(110) Al4CuRh5 surface (space group P4/mmm), 6.3 Å thin film | HSE06 (remark: doubtful: it includes the strain energy of another functional's geometry) | surface energy per unit area: 2.20 J m⁻²
(0001) NiLi2O2 surface (space group P-3m1), 9.9 Å thin film | HSE06 | surface energy per unit area: 0.43 J m⁻²
Ta2W (space group P-3m1), (11-20) surface, 9.1 Å film | EAM (force field) | surface energy per unit area: 2.19 J m⁻²
(110) Ga2SiS surface (space group I-42d), 11.7 Å thin film | HSE06 | surface energy per unit area: 0.70 J m⁻²
Cr3C (space group Pnma), (010) surface, 13.2 Å film | PBEsol | surface energy per unit area: 3.77 J m⁻²
(110) BiGaPt2Hf2 surface (space group I-42d), 8.9 Å thin film | WC (remark: doubtful: it includes the strain energy of another functional's geometry) | surface energy per unit area: 1.78 J m⁻²
(110) NiCr4V5 surface (space group P4/mmm), 6.1 Å thin film | PET-OMAD-S (machine-learned potential) | surface energy per unit area: 2.90 J m⁻²
(100) AlMg2NaSe4 surface (space group I-42m), 15.7 Å thin film | HSE06 | surface energy per unit area: 0.61 J m⁻²
(100) ordered Mg0.5Zn0.5O surface (space group Pmma), 6.4 Å thin film | PBEsol | surface energy per unit area: 0.88 J m⁻²
(11-20) ZnHg2STe2 surface (space group P3m1), 6.5 Å thin film | PET-MAD-S 1.6 (machine-learned potential) | surface energy per unit area: 0.24 J m⁻²
Cd3SnSe4 (space group I-42m), (100) surface, 15.6 Å film | AM05 (remark: doubtful: it includes the strain energy of another functional's geometry) | surface energy per unit area: 0.63 J m⁻²
Ag2HgGeS3Te (space group Cm), (010) surface, 4.0 Å film | HSE06 | surface energy per unit area: 0.31 J m⁻²
(010) Rh6Mg5Te surface (space group Cmmm), 19.7 Å thin film | r²SCAN | surface energy per unit area: 1.76 J m⁻²
(10-10) Ga3AuLa3Ge2 surface (space group P-62m), 18.9 Å thin film | PET-MAD-S 1.6 (machine-learned potential) | surface energy per unit area: 0.83 J m⁻²
(10-10) Al2GaC surface (space group P6_3/mmc), 10.6 Å thin film | r²SCAN | surface energy per unit area: 1.43 J m⁻²
BaPtNiAl5 (space group Imm2), (100) surface, 8.2 Å film | PBEsol | surface energy per unit area: 1.35 J m⁻²
(010) Al3CuRu2 surface (space group Cmmm), 6.2 Å thin film | HSE06 (remark: doubtful: it includes the strain energy of another functional's geometry) | surface energy per unit area: 2.30 J m⁻²
(001) Ti2Zr2Hf3N7 surface (space group C2/m), 13.9 Å thin film | MACE-MPA-0 (machine-learned potential) | surface energy per unit area: 2.10 J m⁻²
(101) SnAuNi2 surface (space group I4/mmm), 4.4 Å thin film | r²SCAN | surface energy per unit area: 1.04 J m⁻²
(11-20) BiSnCs surface (space group P6_3mc), 9.2 Å thin film | vdW-DF3-opt1 (remark: doubtful: it includes the strain energy of another functional's geometry) | surface energy per unit area: 0.43 J m⁻²
(100) La3B2N4 surface (space group Immm), 3.6 Å thin film | N12 (remark: doubtful: it includes the strain energy of another functional's geometry) | surface energy per unit area: 0.90 J m⁻²
(11-20) Al3AgTi2 surface (space group P3m1), 8.7 Å thin film | PET-OMat-S (machine-learned potential) | surface energy per unit area: 1.28 J m⁻²
(001) Rh3Ti2 surface (space group I4/mmm), 22.4 Å thin film | PBEsol | surface energy per unit area: 1.88 J m⁻²
(100) AlTa4Ge surface (space group I422), 6.2 Å thin film | PBEsol | surface energy per unit area: 2.91 J m⁻²